DFT results

Task: estimate the PET-OMat-S (machine-learned potential) result for BaTeSe in #69 (-1% biaxial strain in the (010) plane).
Answer: volume 35.9 Å^3/atom